[harmonic transition-state theory on optB88-vdW//rev-vdW-DF2] the reaction cyclo[CH(O)CH2CH2CHCHCH]* + O* → cyclo[CH(O)CH2CHCHCHCH]* + OH* on Mo(110) (remark: the same calculation in rev-vdW-DF2 missed its lab check on barriers): base-10 logarithm of the per-site forward rate constant in s⁻¹ at 200 °C and unit coverages = -2.0, base-10 logarithm of the per-site forward rate constant in s⁻¹ at 300 °C and unit coverages = 0.6, base-10 logarithm of the per-site forward rate constant in s⁻¹ at 400 °C and unit coverages = 2.4, log10 of the reverse reaction rate per site in s⁻¹ at unit coverages and 300 °C = 5.4
[harmonic transition-state theory on RPBE//rev-vdW-DF2] decomposition of adsorbed CCHCHCHC to adsorbed CHCHCHC and adsorbed atomic carbon over the Si-terminated (021) surface of C49-phase TiSi2 (lattice constants a < c < b): log10 k_fwd (s⁻¹) at 200 °C = 2.2, log10 k_fwd (s⁻¹) at 300 °C = 4.1, log10 k_fwd (s⁻¹) at 400 °C = 5.4, log10 of the reverse reaction rate per site in s⁻¹ at unit coverages and 300 °C = 5.0
[harmonic transition-state theory on RPBE//rev-vdW-DF2] dissociation of adsorbed SiCl4 into adsorbed SiCl3 and Cl on Rh(111) (remark: the saddle is mainly another motion than the bond's breaking; the reactant is unbound in this method, so this means little): log10 k_fwd (s⁻¹) at 200 °C = 5.3, log10 k_fwd (s⁻¹) at 300 °C = 6.5, log10 k_fwd (s⁻¹) at 400 °C = 7.3
[harmonic transition-state theory on rev-vdW-DF2] CH3CCH* → CH2CCH* + H* on Al/Ir-terminated IrAl(110) (remark: this method missed its lab check on barriers): log10 k_fwd (s⁻¹) at 200 °C = 2.3, log10 k_fwd (s⁻¹) at 300 °C = 4.2, log10 k_fwd (s⁻¹) at 400 °C = 5.4, log10 of the reverse reaction rate per site in s⁻¹ at unit coverages and 300 °C = 3.4, base-10 logarithm of the reactive sticking coefficient at 300 °C = 0.0
[harmonic transition-state theory on RPBE//rev-vdW-DF2] the reaction Ru(cyclo[C(CHCH3)CHCHCHCH])(EtCp)* → Ru(EtCp)* + cyclo[C(CHCH3)CHCHCHCH]* on Ru(0001): log10 k_fwd (s⁻¹) at 200 °C = 11.3, log10 k_fwd (s⁻¹) at 300 °C = 11.6, log10 k_fwd (s⁻¹) at 400 °C = 11.9, log10 of the reverse reaction rate per site in s⁻¹ at unit coverages and 300 °C = 1.1
[harmonic transition-state theory on RPBE//rev-vdW-DF2] the reaction CH3C(N)NC(CH2)O* → CH3C(N)NCCH2* + O* on Cu(111): log10 k_fwd (s⁻¹) at 200 °C = -1.9, log10 k_fwd (s⁻¹) at 300 °C = 0.8, log10 k_fwd (s⁻¹) at 400 °C = 2.7, log10 of the reverse reaction rate per site in s⁻¹ at unit coverages and 300 °C = 9.6
[harmonic transition-state theory on r2SCAN+rVV10//rev-vdW-DF2] the reaction CH3OH* → CH3O* + H* on Ni-terminated δ-Ni2Si(100) (axes b < a < c) (remark: the same calculation in rev-vdW-DF2 missed its lab check on barriers): log10 k_fwd (s⁻¹) at 200 °C = 3.1, log10 k_fwd (s⁻¹) at 300 °C = 4.7, log10 k_fwd (s⁻¹) at 400 °C = 5.9, log10 of the reverse reaction rate per site in s⁻¹ at unit coverages and 300 °C = 1.5, base-10 logarithm of the reactive sticking coefficient at 300 °C = -3.1
[harmonic transition-state theory on optB88-vdW//rev-vdW-DF2] the reaction CH3OH* → CH3O* + H* on Si-terminated hexagonal MoSi2(10-11) (remark: the same calculation in rev-vdW-DF2 missed its lab check on barriers): log10 k_fwd (s⁻¹) at 200 °C = 10.5, log10 k_fwd (s⁻¹) at 300 °C = 10.9, log10 k_fwd (s⁻¹) at 400 °C = 11.2, log10 of the reverse reaction rate per site in s⁻¹ at unit coverages and 300 °C = -0.6, base-10 logarithm of the reactive sticking coefficient at 300 °C = -0.6
[harmonic transition-state theory on rev-vdW-DF2] Al(CH3)F2* → Al(CH3)F* + F* on Al/Ni-terminated NiAl(110) (remark: this method missed its lab check on barriers): log10 k_fwd (s⁻¹) at 200 °C = 5.8, log10 k_fwd (s⁻¹) at 300 °C = 7.1, log10 k_fwd (s⁻¹) at 400 °C = 8.0, log10 of the reverse reaction rate per site in s⁻¹ at unit coverages and 300 °C = 12.2, base-10 logarithm of the reactive sticking coefficient at 300 °C = 0.0
[harmonic transition-state theory on optB88-vdW//rev-vdW-DF2] CH2* → CH* + H* on Al/Co-terminated CoAl(110) (remark: the same calculation in rev-vdW-DF2 missed its lab check on barriers): log10 k_fwd (s⁻¹) at 200 °C = 12.7, log10 k_fwd (s⁻¹) at 300 °C = 12.8, log10 k_fwd (s⁻¹) at 400 °C = 12.8, log10 of the reverse reaction rate per site in s⁻¹ at unit coverages and 300 °C = 6.9
[harmonic transition-state theory on rev-vdW-DF2] reaction WHCp2* → WCp2* + H* on W(110) (remark: this method missed its lab check on barriers): log10 k_fwd (s⁻¹) at 200 °C = 12.1, log10 k_fwd (s⁻¹) at 300 °C = 12.2, log10 k_fwd (s⁻¹) at 400 °C = 12.4, log10 of the reverse reaction rate per site in s⁻¹ at unit coverages and 300 °C = 10.3
[harmonic transition-state theory on RPBE//rev-vdW-DF2] loss of one H from AlH2(CH3CH(CH3)O)* to form AlH(CH3CH(CH3)O)* and H* on Al-terminated Al3Ti(110): log10 k_fwd (s⁻¹) at 200 °C = 9.3, log10 k_fwd (s⁻¹) at 300 °C = 10.0, log10 k_fwd (s⁻¹) at 400 °C = 10.6, log10 of the reverse reaction rate per site in s⁻¹ at unit coverages and 300 °C = 10.6, base-10 logarithm of the reactive sticking coefficient at 300 °C = 0.0
[harmonic transition-state theory on RPBE//rev-vdW-DF2] dissociation step Al(L)Cl* → Al(L)* + Cl* (L = N,N'-dimethylacetamidinate) on the Al/Rh-terminated RhAl(110) slab, Me-amd: N,N'-dimethylacetamidinate: log10 k_fwd (s⁻¹) at 200 °C = 13.0, log10 k_fwd (s⁻¹) at 300 °C = 13.1, log10 k_fwd (s⁻¹) at 400 °C = 13.1, log10 of the reverse reaction rate per site in s⁻¹ at unit coverages and 300 °C = 10.1
[harmonic transition-state theory on rev-vdW-DF2] dissociation of adsorbed SiN into adsorbed N and adsorbed Si on the Si-terminated Mo3Si(110) surface (remark: this method missed its lab check on barriers): log10 k_fwd (s⁻¹) at 200 °C = 4.9, log10 k_fwd (s⁻¹) at 300 °C = 6.3, log10 k_fwd (s⁻¹) at 400 °C = 7.3, log10 of the reverse reaction rate per site in s⁻¹ at unit coverages and 300 °C = 9.4
[harmonic transition-state theory on RPBE//rev-vdW-DF2] rearrangement of adsorbed Ta(NH3)F5 to adsorbed Ta(NH2)(HF)F4 on the N-terminated (10-11) surface of ε-TaN (remark: the barrier may be far too high, as the path may not begin at the reactant's lowest pose; only an estimate, as no saddle converged): log10 k_fwd (s⁻¹) at 200 °C = -12.6, log10 k_fwd (s⁻¹) at 300 °C = -8.1, log10 k_fwd (s⁻¹) at 400 °C = -4.9, decadic logarithm of the backward rate coefficient in s⁻¹ at 300 °C = 1.8
[harmonic transition-state theory on rev-vdW-DF2] dissociation of adsorbed CH3CH(CH)NCHCNC(CH2)CH2 into adsorbed CH3CH(C)NCHCNC(CH2)CH2 and H on Ni(111) (remark: this method missed its lab check on barriers): log10 k_fwd (s⁻¹) at 200 °C = 8.1, log10 k_fwd (s⁻¹) at 300 °C = 9.0, log10 k_fwd (s⁻¹) at 400 °C = 9.6, log10 of the reverse reaction rate per site in s⁻¹ at unit coverages and 300 °C = 7.2
[harmonic transition-state theory on r2SCAN+rVV10//rev-vdW-DF2] CH3CCCCH2* → CH2CCCCH2* + H* on Co/Si-terminated CoSi2(110) (remark: the same calculation in rev-vdW-DF2 missed its lab check on barriers): log10 k_fwd (s⁻¹) at 200 °C = 6.0, log10 k_fwd (s⁻¹) at 300 °C = 7.2, log10 k_fwd (s⁻¹) at 400 °C = 8.0, log10 of the reverse reaction rate per site in s⁻¹ at unit coverages and 300 °C = 9.2
[harmonic transition-state theory on rev-vdW-DF2] the reaction CH3NH* → CH3N* + H* on Si-terminated NiSi2(111) (remark: this method missed its lab check on barriers): log10 k_fwd (s⁻¹) at 200 °C = -3.6, log10 k_fwd (s⁻¹) at 300 °C = -0.9, log10 k_fwd (s⁻¹) at 400 °C = 1.1, log10 of the reverse reaction rate per site in s⁻¹ at unit coverages and 300 °C = 7.5
[harmonic transition-state theory on RPBE//rev-vdW-DF2] the reaction Ru(cyclo[C(CHCH3)CHCHCHCH])* → Ru* + cyclo[C(CHCH3)CHCHCHCH]* on Al-terminated RuAl(100) precovered with 7.4 Al per nm², 1.07 nm² cell (remark: a lower path, on which other bonds change too, may exist; only an estimate, as no saddle converged): log10 k_fwd (s⁻¹) at 200 °C = -7.0, log10 k_fwd (s⁻¹) at 300 °C = -3.4, log10 k_fwd (s⁻¹) at 400 °C = -0.9
[harmonic transition-state theory on r2SCAN+rVV10//rev-vdW-DF2] reaction Ru(EtCp)2* + H* → Ru(EtCp)* + EtCpH* on Ru/Si-terminated CsCl-type RuSi(110), EtCpH: 1-ethylcyclopentadiene (remark: the same calculation in rev-vdW-DF2 missed its lab check on barriers; the path may rise further; only an estimate, as no saddle converged): base-10 logarithm of the per-site forward rate constant in s⁻¹ at 200 °C and unit coverages = 6.1, base-10 logarithm of the per-site forward rate constant in s⁻¹ at 300 °C and unit coverages = 7.2, base-10 logarithm of the per-site forward rate constant in s⁻¹ at 400 °C and unit coverages = 7.9, log10 of the reverse reaction rate per site in s⁻¹ at unit coverages and 300 °C = -0.7
[harmonic transition-state theory on rev-vdW-DF2] transfer of one oxygen atom from adsorbed MoOCl3 to the Mo/N-terminated β-Mo2N(001) surface to leave adsorbed MoCl3 (remark: this method missed its lab check on barriers; it probably has a faster way to split): log10 k_fwd (s⁻¹) at 200 °C = -4.8, log10 k_fwd (s⁻¹) at 300 °C = -1.5, log10 k_fwd (s⁻¹) at 400 °C = 0.8, log10 of the reverse reaction rate per site in s⁻¹ at unit coverages and 300 °C = 6.1, base-10 logarithm of the reactive sticking coefficient at 300 °C = 0.0
[harmonic transition-state theory on rev-vdW-DF2] the reaction AlClF2* → AlF2* + Cl* on Al-terminated Al3Ta(110) (remark: this method missed its lab check on barriers): log10 k_fwd (s⁻¹) at 200 °C = 5.1, log10 k_fwd (s⁻¹) at 300 °C = 6.5, log10 k_fwd (s⁻¹) at 400 °C = 7.5, log10 of the reverse reaction rate per site in s⁻¹ at unit coverages and 300 °C = 11.9, base-10 logarithm of the reactive sticking coefficient at 300 °C = 0.0